Q: What does r2SCAN+rVV10 give for the reaction Ru(EtCp)2 → C14H17Ru* + H* (by C-H scission, and then H2O leaves to the gas, taking the surface's OH with it; Ru(EtCp)2 = bis(ethylcyclopentadienyl)ruthenium) on native copper oxide modeled as Cu₂O(100) with 5.6 bridging OH nm⁻² (simulation cell cross-section 1.43 nm²)?
A: The Bader partial charge on the reacting Cu atom in the transition-state structure is 0.53 e, the Bader partial charge on the reacting O atom in the transition-state structure is -1.19 e, the Bader partial charge on the reacting C atom in the transition-state structure is -0.45 e and the Bader partial charge on the reacting H atom in the transition-state structure is 0.43 e.

Task: estimate the r2SCAN+rVV10 result for the reaction HfCp(NMe2)3 → C11H22HfN3* + H* (by C-H scission; HfCp(NMe2)3 = (cyclopentadienyl)tris(dimethylamido)hafnium) at a full inhibitor layer of benzenethiol (bound by PhSH → C6H5S* + ½ H2; 5.4 per nm²), less one molecule per cell, on pristine Cu(111) (simulation cell cross-section 1.48 nm²) (remark: a surface atom is drawn up, over an unknown barrier; an unconfirmed saddle).
Answer: Bader partial charge on the reacting Cu atom in the transition-state structure 0.36 e, Bader partial charge on the reacting C atom in the transition-state structure 0.65 e and Bader partial charge on the reacting H atom in the transition-state structure -0.30 e